Computed values

InGaZnO4 in P2/m, Si on Ga's site next to interstitial O, Ga and Zn ordered in rows, charge +1, on the O site with 1 Ga at 1.94 Å and 3 In at 2.21 to 2.23 Å, atom: Zn with 5 O at 1.94 to 2.41 Å, 3.1 Å from the defect by PBEsol ΔSCF on r²SCAN geometries (remark: such values missed their lab check, which had only other elements) → Zn 2p core-level shift relative to the perfect crystal 0.49 eV